DFT results

DFT-PBE run on ThCr2Si2-type As2BaPd2 in I4/mmm, #139, (100) slab, 8.9 Å film finished: work function Φ = 3.4 eV
DFT-PBE run on AlAs3Ga4InP3 in P1, #1 finished: hole effective mass m_h* harmonically averaged over directions = 0.156 m_0, enthalpy of mixing ΔH_mix from the P1 end members In2Ga4P3As3 and Al2Ga4P3As3 = 10.49 meV/atom
DFT (LDA) run on MoTaW in Fmm2, #42 finished: DOS within ~0.2 eV of E_F = 0.463 states/eV per atom, average electron speed at the Fermi level = 8.142 10⁵ m/s
DFT-PBE run on alpha′-Ag3In in Pm-3m finished: E_form = 0.0 eV per atom
DFT-PBE run on AsK2SbSn2 in P3m1, #156 finished: unit cell dimension a = 4.330 angstrom, c = 13.05 angstrom, mass density = 4.013 g cm⁻³, mean nearest-neighbor separation = 3.060 angstrom, shortest interatomic distance = 2.810 angstrom
DFT-PBEsol run on AgNi in Pm-3m, #221, (110) slab, 17.0 Å film finished: net magnetization = 0.1 μB/atom
PET-OMat-S (machine-learned potential) run on Al2CoCu3 in R-3m, #166 finished: lowest zone-centre optic mode frequency (negative when imaginary) = 60.64 1/cm
DFT-r2SCAN run on Hg2SeTe in R3m, Al substituting for Hg (next to 1 Se and 3 Te), 1 in 14 finished: substitutional energy = -0.9 eV
DFT-PBEsol run on As2BIn in R3m, #160, (11-20) slab, 5.7 Å film finished: IP = 4.3 eV
DFT-r2SCAN run on CuSn4 in Ccce, #68 finished: unit cell dimension a = 6.318 angstrom, lattice parameter b = 12.08 angstrom, c = 6.298 angstrom, mass density = 7.442 g cm⁻³, mean nearest-neighbor separation = 2.777 angstrom, average distance between Cu and its 8 nearest neighbours = 2.781 angstrom
DFT-PBEsol run on AlAs3GaIn in P3m1, #156, neutral Va(As) center (next to 1 Al and 3 Ga), 24-atom cell finished: average outward breathing displacement of the defect's nearest neighbours = -0.191 angstrom, maximum displacement of a host atom from its unrelaxed position = 0.590 angstrom
PET-OMat-S (machine-learned potential) run on CoNiGeSi in Pmn21, (010) surface, 10.5 Å film finished: surface energy = 1.9 J/m²
PBE+D3(BJ) run on w-boron nitride finished: theoretical largest spacing between adjacent energy levels near the Fermi level = 5.255 eV, theoretical gap between the highest occupied and lowest unoccupied levels = 5.255 eV [experimental value: BN (hexagonal (α-BN), P63/mmc): band gap = 6.0 eV (approximate)]
DFT-PBE run on NbTi in Cmmm, #65, (100) slab, 8.2 Å film finished: mean nearest-neighbor separation = 2.740 angstrom, slab thickness between the outermost nuclei = 6.244 angstrom, shortest interatomic distance = 2.702 angstrom
DFT-PBE run on rock-salt magnesium sulfide in Fm-3m, #225, As(S) center, 3.7% As finished: total spin magnetic moment of the cell = 1 μB, maximum site-projected spin moment = 0.307 μB
B3LYP run on BiGeSbTe4 in R3m, #160, nanosheet, 1 layer finished: theoretical direct band gap = 1.219 eV [experimental value: bulk BiGeSbTe4 (trigonal, R-3m): band gap = 0.2 eV]
DFT-PBEsol run on Ge2NiPd in Pmn2_1, #31, (100) slab, 3.6 Å film finished: surface energy = 1.4 J/m²
DFT-PBEsol run on strontium hexaboride in Pm-3m, #221, (110) slab, 11.8 Å film finished: surface energy = 3.1 J/m²
DFT-PBEsol run on BaTl2 in P6_3/mmc, #194, (10-10) slab, 18.2 Å film finished: DOS within ~0.2 eV of E_F = 0.685 states/eV per atom
DFT-PBEsol run on HfNbSe4, Br(Se) center (next to 1 Hf and 2 Nb) in a sheet, 12.5% Br (remark: doubtful: the cells may differ in a second way, such as a distortion that only some of them made, so their differences needn't come from the stated change) finished: DOS within ~0.4 eV of E_F = 0.410 states/eV per atom
DFT-r2SCAN run on CGe2Si6Sn3 in P3, #143 finished: VRH shear modulus G = 56.32 GPa, polycrystalline Young's modulus (Hill) = 137.6 GPa, maximum phonon frequency at Γ (simulation cell) = 647.5 1/cm, enthalpy of mixing ΔH_mix from the P31m end members Si2SnGe and Si2SnC = 31.90 meV/atom, Poisson's ratio ν_H in the Hill approximation = 0.221, aggregate compressional wave velocity V_P = 6.004 km s⁻¹
HSE06@PBE run on ilmenite lithium niobate, (0001) slab, 18.9 Å film finished: IP = 7.9 eV
DFT-r2SCAN run on Nb2O8TaW in Cmm2, #35 finished: DOS within ~0.4 eV of E_F = 0.386 states/eV per atom
r²SCAN+rVV10 run on CuAl2-type FeZr2, Al(Fe) center, 1 in 8 finished: DOS within ~0.4 eV of E_F = 0.963 states/eV per atom